Simulation summary

CaFeOS [Cmc2₁, no. 36], -1% equibiaxial strain in (001)
functional: PBE
distance from oxygen to the furthest atom in its first coordination sphere: 1.882 Å
lattice strain perpendicular to the (001) planes: 1.133 %

HfMoO₅ [Pm, no. 6]
functional: HSE06
theoretical band gap: 1.68 eV

InGaSeTe [P-6m2], +1.2% uniaxial strain along [11-20]
functional: PBE+D3
strain-induced change in total energy: 1.330 meV/atom
uniaxial stress σ (positive in tension): 0.604 GPa

hafnium monocarbide [P6₃mc, no. 186], -1% equibiaxial strain in (0001)
functional: revPBE
theoretical direct gap Eg,dir: 0.908 eV

KLuS2 [R-3m]
functional: WC
hole effective mass (harmonic mean over directions): 0.475 m₀

BaTaPO₂ [P4/mmm, no. 123]
functional: TPSS
theoretical band gap: 0.00 eV

PbGe2C [P3m1]
functional: rev-vdW-DF2
atomic volume: 19.4 Å^3/atom

CuO [P63mc]
functional: vdW-DF-C09
lowest zone-centre optic mode frequency (negative when imaginary): 66.30 cm-1

SbVC2, sheet, +1.2% biaxial strain in its plane
functional: r2SCAN
strain-induced change in total energy: 4.757 meV/atom
average in-plane stress σ2D (+ tensile, − compressive): 2.771 N/m

GaAlNP [P3m1, no. 156]
functional: LAK
remark: doubtful: it includes the strain energy of another functional's geometry
enthalpy of formation: -0.53 eV atom⁻¹

SrBrI [P3m1]
functional: rev-vdW-DF2
stiffness matrix element C33: 14.89 GPa
stiffness matrix element C44: 5.26 GPa

SmKO2 [P63/mmc]
functional: SCAN
average DOS within approximately ±0.2 eV of the Fermi level: 1.387 states/eV per atom
spin polarization near the Fermi level: 95.86 %
largest atomic spin magnetic moment: 4.916 μB

In3BN4 [P3m1]
functional: PBEsol
remark: without LO-TO splitting
highest-frequency Γ mode without LO–TO splitting: 1154 cm-1

LiTi₂O₄ spinel, +1.5% equibiaxial strain in (001)
functional: GFN1-xTB (tight binding)
average DOS within approximately ±0.4 eV of the Fermi level: 0.508 states/eV per atom
strain-induced change in total energy: 1.765 meV/atom
average in-plane normal stress (+ tensile, − compressive): 2.166 GPa

ScP2S4I [P4/mmm], at 4.5 GPa
functional: r2SCAN
unit-cell parameter a: 4.386 Å
c: 9.468 Å
density: 3.300 g/cm³
average nearest-neighbor distance: 2.360 Å
shortest bond length from S to its first coordination sphere: 2.264 Å
distance from sulfur to the furthest atom in its first coordination sphere: 2.264 Å

AuCuSn₈ [C222, no. 21], ε_[100] = +1%, uniaxial
functional: r2SCAN
remark: doubtful
average DOS within approximately ±0.2 eV of the Fermi level: 0.426 states/eV per atom